Calculated properties

With ωB97M-V//ωB97X-D3(BJ), we obtain for the gas-phase reaction CpMo(CO)2(CH2CHCH2) + BCl3 → CpMo(CO)2Cl + BCl2CH2CHCH2 (remark: not checked against measurements) a TS enthalpy at 298 K relative to separated reactants (singlet pathway, step 1 of 2) of 43.6 kJ mol⁻¹. With r2SCAN+rVV10, we obtain for a perovskite cell of 8 CaTiO3 units with co-substitution of 3 Ca by Nd and 3 Ti by Al (one SQS supercell relaxed to zero stress, P1 symmetry) (remark: not checked against measurements) a mean distance between calcium and its coordinating neighbours of 2.511 Å, a shortest nearest-neighbour bond length at Ca sites of 2.345 Å, a Ca effective coordination number of 8.4, a maximum Ca displacement from the ideal position of 0.28 Å, a mean distance between neodymium and its coordinating neighbours of 2.524 Å and a shortest nearest-neighbour bond length at Nd sites of 2.370 Å. With LAK on r2SCAN geometries, we obtain for an H atom (neighbours Zn at 1.76 Å (which has 4 O), In at 1.86 Å (4 O), In at 2.38 Å (5 O); nearest O at 2.43 and 2.46 Å) at an O vacancy with one H 2.7 Å away (charge 0; as H on metal; the missing O was bonded to 1 In and 3 Zn; the metals nearest to the vacant site are Zn at 1.8 Å, Zn at 1.9 Å, Zn at 1.9 Å, In at 2.6 Å and In at 2.9 Å) in amorphous indium zinc oxide with an atomic In:Zn ratio of 1:2 (remark: a learned potential made the glass; it may ionize in a larger cell; this form is never the stable one in HSE06) an integrated s spin density within the atom's PAW sphere of 0.009 electrons. With DFT (r2SCAN), we obtain for an In atom (bonded to 6 O; to 5 O without the defect; 2.50 Å from the defect) at interstitial H (charge -1; as a hydroxyl; nearest metals Zn at 2.5 Å, In at 2.5 Å, Zn at 2.5 Å, In at 2.6 Å and Zn at 2.6 Å) in melt-quenched amorphous InGaZnO4 (quench rate 3 K/ps) (remark: not checked against measurements; a learned potential made the glass; it may ionize in a larger cell; metals trap two of the electrons, and in HSE06 such forms are almost never as stable as charge +1; includes a lasting rearrangement of the glass; without the cell's charged background, about 0.2 eV higher per unit of positive charge; with the core hole its sign may differ) an initial-state In 1s binding energy relative to the average for indium in the defect-free film of -0.35 eV and an initial-state In 1s core-level shift (CLS) from the same atom's binding energy in the pristine structure of -0.70 eV. With HSE06-D3(BJ) on r2SCAN+rVV10 geometries, we obtain for PtSSe (S-Pt-Se from the top) on GaS in the AbbA CaB stacking (atomic planes listed from the bottom, A/B/C for anions, layers strained to share one in-plane unit cell) (remark: not checked against measurements; sensitive to the layer spacing, which this method didn't relax) a stacking energy relative to AbbA BcA of -6.80 meV per unit cell. Calculations on the etch step (*Ge)2GeF2 + H(g) → (*Ge)GeHF2 + *Ge• (H• breaking the Ge-Ge back bond; once the site has reacted with 1 F2) on Ge(100)-(2×1), with one F on each dimer atom (1.28 nm² cell) with r2SCAN+rVV10 (remark: this method missed its lab check on barriers; for an etchant aimed at that atom, though a free one may go elsewhere; no saddle was found; semilocal DFT tends to lower or remove radicals' barriers) yield an activation energy E_a referenced to the path's starting point of 0.00 eV. With DLPNO-CCSD(T)/CBS//B3LYP-D4 plus ωB97M-V/SMD solvation, we obtain for the cleavage of the Ge–H bond in the SiGe cluster model GeH2(SiH3)-H by aqueous F⁻ (1 M etchant, +3 explicit H2O, direct reaction, no adduct formed) (remark: this method missed its lab check; ωB97M-V's barriers for Ge and SiGe are far above those from measured etch rates) a base-10 logarithm of the per-bond Eyring rate in s⁻¹ at 25 °C and an etchant concentration of 1 mol L⁻¹ of -19.8. Calculations on an In atom (bonded to 5 O; 3.35 Å from the defect) at an O vacancy (charge 0; the missing O was bonded to 2 Ga; nearest metals Ga at 1.6 Å, Ga at 1.7 Å, Ga at 2.6 Å, In at 3.3 Å and In at 3.5 Å) in amorphous indium gallium oxide with an atomic In:Ga ratio of 1:2 with DFT (r2SCAN) (remark: such values missed their lab check, which had only other elements; a learned potential made the glass) yield a C_Q(¹¹⁵In) of 253 MHz and an asymmetry parameter η of the electric field gradient tensor of 0.64. Calculations on interstitial Pd diffusion in rutile SnO2 (path: the lowest for long-range travel along one line, charge +2) with DFT (PBEsol) (remark: not checked against measurements) yield a lowest principal value of the migration dipole tensor, P_saddle − ⟨P_ground⟩ with the ground state averaged over its orientations (positive when it dilates the lattice) of -2.7 eV, an intermediate principal value of the saddle-point elastic dipole tensor relative to the orientation-averaged ground state (positive = expansive) of 0.0 eV and a maximum eigenvalue of the elastic dipole difference P_saddle − ⟨P_gs⟩, with ⟨ ⟩ the average over orientations (positive = expansive) of 0.0 eV. With CCSD(T)//ωB97X-D3(BJ), we obtain for the gas-phase dissociative ionization e⁻ + BMe3(thf) → BMe2(thf) + CH3⁺ + 2 e⁻ (thf: tetrahydrofuran) (remark: not checked against measurements) a thermochemical threshold E_th(0 K) of 14.04 eV. With PBEsol on HSE06 geometries, we obtain for Si on Y's site next to a vacancy of O in cubic Y2O3 (space group Ia-3) (charge +2, spin 1/2, on the Y site with 6 O at a mean 2.28 Å, about C1 symmetry, nucleus: O with 1 Si at 1.68 Å and 3 Y at 2.46 to 2.76 Å, 2.46 Å from the atom with the most spin) an isotropic ¹⁷O HFCC of -15.0 MHz, a ¹⁷O anisotropic hfi parameter (A∥ − a)/2 of -1.78 MHz, an oxygen-17 quadrupole coupling constant (QCC) of -3.66 MHz and an atomic spin population (Voronoi partitioning) of 0.042 electrons. With DFT (r2SCAN), we obtain for (100) cleavage through a layer of substitutional Zr on Ti sites in TiN (space group No. 225) (2.79 Zr/nm² (1 per 4 in-plane primitive cells), charge-neutral cell, cleavage between planes 2.12 Å apart, Ti and N outermost on both faces, Zr on the relaxed post-cleavage surface) a Zr Bader charge of 2.11 e, a shortest Zr-N interatomic distance of 2.132 Å and a height of zirconium relative to the outermost substrate atom of -0.05 Å. With binary-encounter-Bethe (BEB) theory on G0W0 levels//ωB97X-D3(BJ), we obtain for gaseous Sn(vinyl)3 (name: trivinyltin) (remark: this method missed its lab check) a maximum total electron-impact ionization cross section of 20.6 Å². With optB88-vdW on rev-vdW-DF2 geometries, we obtain for an ordered monolayer of the phosphonic acid C8H19O3P (R-PO(OH)2 → RPO3H* + ½ H2, R = octyl) on pristine Ni(111) (remark: this kind of calculation missed its lab check) an energetically most favorable coverage on a per-molecule basis (out of 3.21, 3.85 and 4.81) of 4.81 molecules/nm². With RPBE//rev-vdW-DF2, we obtain for the reaction iPr-amd* + HCOOH* → HiPr-amd* + HCOO* on Co(0001) (HiPr-amd: N,N'-diisopropylacetamidine, iPr-amd: N,N'-diisopropylacetamidinate) (remark: not checked against measurements) a ΔE_r (each adsorbed species calculated separately) of -0.05 eV. With RPBE//r2SCAN+rVV10, we obtain for the reaction SiH3* → SiH2* + H* (decomposition of an adsorbed fragment; the group's H moves to a surface In atom that is two bonds from its site, and its Si atom bonds to a surface As atom that is bonded to its site) at two bonded surface atoms (In-SiH3 and As-H) on otherwise adsorbate-free InAs(110) surface (1.57 nm² surface cell) (remark: not checked against measurements) a reaction energy of 1.00 eV and a reaction energy into the product at the optimal site identified of 0.79 eV. With r2SCAN+rVV10, we obtain for the reaction SiH2Cl* → SiH2* + Cl* (decomposition of an adsorbed fragment; the group's Cl moves to a surface Si atom that is three or more bonds from its site, and its Si atom bonds to a surface Si atom that is two bonds from its site) at the two atoms of one dimer (Si-SiH2Cl and Si-Cl) on otherwise clean Si(001)-2×1, with one Ge atom just under the site (2.36 nm² cell) (remark: not checked against measurements; a state with two lone dangling bonds may have a lower, spin-polarized form; the reference surface relaxed to a lower form) a reaction energy of -0.62 eV. With DFT (r2SCAN), we obtain for an O atom (bonded to 3 In and 1 Zn; 2.70 Å from the defect) at an O vacancy holding two H (charge 0; as two H on metals; the missing O was bonded to 3 In and 1 Zn; nearest metals Zn at 1.9 Å, In at 2.1 Å, In at 2.2 Å, In at 2.8 Å and In at 3.0 Å) in amorphous In-Zn oxide (In:Zn = 1:1) (remark: not checked against measurements; a learned potential made the glass; with the core hole its sign may differ) an initial-state O 1s binding energy relative to the average for oxygen in the defect-free film of 0.36 eV and an initial-state O 1s core-level shift (CLS) from the same atom's binding energy in the pristine structure of 0.03 eV. With RPBE//rev-vdW-DF2, we obtain for Cu(CF2C(O)CHC(CF3)O)(hfac) adsorbed on Al/Cu-terminated η2-CuAl(001) (axes b < c < a) (hfac: hexafluoroacetylacetonate) (remark: the same calculation in rev-vdW-DF2 missed its lab check; some starts fell apart, so it may be short-lived) a reaction energy of formation from solid copper and the gases H2O, CH4, HF and H2 of 20.50 eV. With hybrid DFT (HSE06), we obtain for Au at the La position (Au_{La}) in A-La2O3 a shortest Au–O bond length, q = 0 of 1.97 Å, a distance of the Au atom from the lattice site, charge 0 of 1.09 Å, a shortest Au–O bond length, q = -2 of 2.00 Å, a distance of the Au atom from the lattice site, charge -2 of 1.08 Å, a shortest Au–O bond length, q = -4 of 3.00 Å and a distance of the Au atom from the lattice site, charge -4 of 1.03 Å. Calculations on a free-standing 1.19 nm thick (111) film of Au (space group Fm-3m) (5 atomic layers, with 6.8 F atoms/nm² adsorbed in an ordered layer on the top face) with PBEsol on rescaled r2SCAN geometries (remark: not checked against measurements) yield an adsorption energy per F atom relative to ½ F2 (negative = bound, no ZPE) of -1.62 eV. Calculations on a single F atom adsorbed on Pt(111) with r2SCAN+rVV10 (remark: the program warned about an electronic state) yield a nearest-neighbour distance to Pt at the saddle point for the most facile hop of 2.07 Å, a vertical distance above the clean surface's outermost atom at the saddle of the minimum-barrier hop of 1.66 Å, an atoms-in-molecules (AIM) charge at the saddle point of the minimum-barrier hop of -0.59 e and an adatom spin moment magnitude (Hirshfeld) at the lowest-barrier hopping saddle point of 0.00 Bohr magnetons. With r2SCAN with a full core hole, we obtain for an O atom (neighbours Ga at 1.87 Å (which has 4 O), Ga at 2.00 Å (5 O), In at 2.11 Å (4 O), In at 2.56 Å (5 O)) in amorphous indium gallium oxide with an atomic In:Ga ratio of 1:1 (pristine structure from quench run 5, 1 eV line broadening, absolute energy scale set by the measured peak of ZnO) (remark: such values missed their lab check; a learned potential made the glass) an E_onset (O K-edge, σ = 0.25 Mb) of 531.70 eV, an O K-edge XAS centroid (528–548 eV) of 538.60 eV, an energy of the 1st of 2 peaks in the oxygen K-edge X-ray absorption spectrum of 534.3 eV and a position of the 2nd of 2 oxygen K-edge absorption peaks of 539.0 eV. With DFT (r2SCAN), we obtain for Si on C's site next to Si on C's site in 4H-SiC (space group P63mc) (4H polytype, charge +2, Cs symmetry, local vibrational mode: the highest of 3, in a phonon gap) a fractional contribution of the defect's silicon atom to the kinetic energy of the mode of 0.25, an E_kin(atom)/E_kin(mode) for Si at 2.18 Å from the defect's Si (higher ratio of 2 such atoms) of 0.20, a modal kinetic energy fraction (one Si at 2.52 Å from the defect Si) of 0.20, a kinetic energy fraction of the mode localized on a Si atom near the defect of 0.10, a fractional contribution to the mode kinetic energy from the lesser contributor of 2 silicon atoms 2.18 Å from the defect's silicon of 0.08 and an angle between the c axis and the displacement of the defect Si atom of 47 °. With r2SCAN+rVV10, we obtain for an F atom (bonded to C, and to Ti of the surface) of intact adsorbed CHF3 on pristine anatase TiO2(101) (θ = 0.86 nm⁻²) a bond length d(F-C) of 1.39 Å, a r(F_ads–Ti_surf) of 2.37 Å and a z coordinate relative to the highest non-hydrogen atom of the slab without adsorbate of 1.4 Å. Calculations on O_i near the a-Al2O3/a-InGaZnO4 interface (4.1 Å into the amorphous InGaZnO4 from interface 2, bonded to 1 Ga + 1 O + 1 Zn at charge 0, bonded to 1 Al + 2 In + 1 Zn at charge -2) with hybrid DFT (HSE06) (remark: one site in one model; a metastable level; includes a wider rearrangement of the stack; not converged with the cell's size; its depth differs with its charge; this method missed its lab check; includes rebonding) yield an ε_vert(-1→-2) − E_VBM(a-InGaZnO4) of 2.99 eV, an ionic relaxation energy in charge state -2 after a vertical transition from charge state -1 of 1.91 eV and a mass-weighted atomic displacement on charge capture or emission, ΔQ (-1/-2) of 8.7 amu^½ Å. Calculations on C on O's site next to Y on Zr's site in monoclinic ZrO2 (space group P21/c) (charge 0, spin 1/2, on the O site with 3 Zr at a mean 2.09 Å, about C1 symmetry, nucleus: Y with 6 O at 2.17 to 2.36 Å and 1 C at 2.87 Å, part of the defect, 2.87 Å from the atom with the most spin) with hybrid DFT (HSE06) (remark: the isotropic part lacks core polarization) yield an isotropic part of the ⁸⁹Y hyperfine tensor of 1.59 MHz and an A_dip(⁸⁹Y) (A∥ = A_iso + 2A_dip) of -0.19 MHz. With hybrid DFT (HSE06), we obtain for the vacancy-W pair (Vac_{Hf}–W_{Hf}) in monoclinic HfO2 (charge -3, spin 1/2, about C1 symmetry, nucleus: W with 7 O at 1.81 to 2.31 Å, part of the defect and with the most spin) (remark: transition-metal guests' couplings missed their lab check; much of the isotropic part may be the PAW potential's error; the PAW potential made test molecules' isotropic parts too large; the orbital term is left out, and may be large; the isotropic part lacks core polarization; in a test radical the isotropic part was over 25% off the all-electron value) a principal ¹⁸³W hyperfine coupling constant (smallest in magnitude) of -138 MHz, a principal ¹⁸³W hyperfine coupling constant (second largest in magnitude) of -160 MHz and an A(¹⁸³W) principal value (largest in magnitude) of -250 MHz. With HSE06+D3(BJ), we obtain for an O dangling bond (backed by two Hf) near the interface of amorphous HfO2 on monolayer WS2 (1.2 Å into the amorphous HfO2 from interface 2) (remark: one site in one model; the defect moves or rebonds away from this site; this method missed its lab check) a thermodynamic charge transition level ε(+1/-1) relative to the valence band maximum of monolayer WS2 of 0.16 eV. Calculations on thermal ALD of Ru on Ru(10-15) cycling Ru(Me-amd)2(CO)2 (step 1), O3 (step 2) and H2 (step 3) (doses: 10 Pa for 2 s then 100 Pa for 10 s then 100 Pa for 10 s, with 5 s purges, Me-amd: N,N'-dimethylacetamidinate) with a mean-field microkinetic model on optB88-vdW//rev-vdW-DF2 (worse than guessing on published processes) (remark: this model missed its lab check; every site acts as a step edge in the model; the precursor already loosens a ligand as it lands; the model has no sink for the precursor's carbon, so any that stays limits growth; self-limited growth; growth that counts as self-limited may still rise with the dose) yield a net Ru deposition per ALD cycle at 300 °C of 16 atoms/nm² and a net Ru deposition per ALD cycle at 400 °C of 11 atoms/nm². Calculations on Ag on In's site in zinc-blende InP (space group F-43m) (net spin 1 μB at charge -1 and 0 μB at charge -2) with hybrid DFT (HSE06) yield a (-1/-2) double acceptor level above the valence band of 0.64 eV and a (-1/-2) double acceptor level below the conduction band of 0.71 eV. Calculations on the layered Ruddlesden-Popper perovskite Sr5Hf4O13 (stress-free crystal, space group 36 (Cmc21), undistorted RP cell directions, a no longer than b) with PBEsol on r2SCAN+rVV10 geometries (remark: this method missed its lab check) yield an ε_∞ along a of 4.32, an ion-clamped dielectric constant along b of 4.32 and an electronic (ion-clamped) permittivity along c of 4.29.